A Ga atom (bonded to 5 O; 3.75 Å from the defect) at interstitial H (charge -1; as a hydroxyl; nearest metals Ga at 2.4 Å, Ga at 2.7 Å, Ga at 3.6 Å, Ga at 3.7 Å and Ga at 3.7 Å) in a-Ga2O3 was studied in HSE06 on r2SCAN geometries (remark: such values missed their lab check; a learned potential made the glass; metals trap two of the electrons, and in HSE06 such forms are almost never as stable as charge +1), where its C_Q(⁷¹Ga) equals -29.1 MHz. The reaction O-H* + TiCl4 → O-TiCl3* + HCl at a full inhibitor layer of acetic acid (bound by AcOH + OH* → C2H3O2* + H2O; 4.1 per nm²), less one molecule per cell, on a-TiO2 slab with 4.1 surface OH per nm² (surface cell area 1.46 nm², p = 10 Pa) was studied in transition-state theory on rev-vdW-DF2//r2SCAN+rVV10 (remark: not checked against measurements; one patch of a glass that a learned potential made; with estimated vibrations), where its log10 of net reaction events per site per second at 150 °C, disregarding competing reactions equals 3.8, its log10 of net reaction events per site per second at 250 °C, disregarding competing reactions equals 3.1 and its log10 of net reaction events per site per second at 350 °C, disregarding competing reactions equals 2.5. Al on Nb's site in Nb2N in P-31m was studied in RPBE on r2SCAN geometries (remark: not checked against measurements), where its solution energy of Al relative to bulk Al and bulk Nb equals 1.23 eV. Within transition-state theory on ωB97M-V//r2SCAN+rVV10, the reaction O-[C8H11O2Si]* + MoO2Cl2 → O-MoOCl2(O[C8H11O2Si])* at a full inhibitor layer of trimethoxy(phenyl)silane (bound by SiPh(OMe)3 + H* → SiC8H11O2* + CH4O; 2.1 per nm²), less one molecule per cell, on a-SiO2 slab with 4.1 surface OH per nm² (surface cell area 1.45 nm², p = 10 Pa) (remark: not checked against measurements; one patch of a glass that a learned potential made; the product can fall back, so it assumes a further step that takes 1 s; the reference layer relaxed to a lower form; the slab has a lower form; with estimated vibrations) is found to have a log10 of net reaction events per site per second at 250 °C, disregarding competing reactions of -13.0, a log10 of net reaction events per site per second at 400 °C, disregarding competing reactions of -13.2 and a log10 of net reaction events per site per second at 550 °C, disregarding competing reactions of -13.3. An O atom (bonded to 1 In and 2 Zn; 3.02 Å from the defect) at an O vacancy holding two H (charge +2; as one H on metal and a hydroxyl; the missing O was bonded to 2 Ga and 1 Zn; nearest metals Ga at 1.8 Å, Zn at 2.0 Å, Ga at 2.7 Å, Zn at 3.1 Å and Zn at 3.6 Å) in low-density a-InGaZnO4 model with ρ = 5.24 g·cm⁻³ was studied in LAK on r2SCAN geometries (remark: such values missed their lab check; a learned potential made the glass), where its ¹⁷O QCC (C_Q) equals 4.17 MHz. dissociative electron ionisation of an isolated YO molecule (products: Y, O⁺, 2 e⁻) was studied in r2SCAN-D4//ωB97X-D3(BJ) (remark: not checked against measurements; an atom's spin-orbit lowering may be too small), where its thermodynamic energy threshold E_thr at 0 K equals 21.06 eV. Within B3LYP-D4/C-PCM, the first intermediate in the aqueous cleavage of the Si-Si bond of Si(SiH3)(OH)2-SiH3 (a cluster model of silicon) by NH2O⁻ (3 further explicit waters, etchant at 1 mol/L, associative path; at this point: adduct) is found to have a Si–Si distance to the leaving group of 2.367 angstrom. Within optB88-vdW//rev-vdW-DF2, atomic Br adsorbed on N-terminated ε-TaN(10-11) (remark: the same calculation in rev-vdW-DF2 missed its lab check on binding energies) is found to have a free energy of adsorption with harmonic vibrational contributions at 200 °C and 10 Pa of -3.33 eV, a free energy of adsorption with harmonic vibrational contributions at 300 °C and 10 Pa of -3.13 eV and a free energy of adsorption with harmonic vibrational contributions at 400 °C and 10 Pa of -2.93 eV. The reaction NH2* + HCOOH → O2CH* + NH3 (surface group's replacement) on β-Si3N4(10-10) with mixed NH2 (4.5 per nm²) and NH (4.5 per nm²) termination (1.32 nm² simulation cell) was studied in transition-state theory on ωB97M-V//r2SCAN+rVV10 (remark: not checked against measurements; a barrierless path may exist), where its base-10 logarithm of the rate constant (s⁻¹) at 300 °C, with the adsorbed state as the initial state equals 3.3 and its base-10 logarithm of the rate constant (s⁻¹) at 400 °C, with the adsorbed state as the initial state equals 4.7. An ordered monolayer of the silanetriol C11H26O3Si (O-H* + R-Si(OH)3 → O-Si(OH)2R* + H2O, R = undecyl) on OH-terminated α-Al2O3(0001) with a bridging OH density of 15.3 nm⁻² was studied in r2SCAN+rVV10 on rev-vdW-DF2 geometries (remark: not checked against measurements; the silanes aren't cross-linked; a small difference, which magnifies errors), where its ΔE_rxn per additional molecule for a coverage change from 3.41 to 5.11 nm⁻² (exothermic if negative) equals 0.0 eV. Pd substituting for Mo in free-standing monolayer 2H-MoSe2 was studied in HSE06 (remark: a hybrid suits the metal reservoir poorly; not checked against measurements), where its neutral-state formation energy (reference phases: FCC Pd, BCC Mo) equals 4.07 eV. Within HSE06, C on P's site in zinc-blende AlP in F-43m (charge -1) is found to have an isotropic on-site force constant of C of 16.2 eV/Å².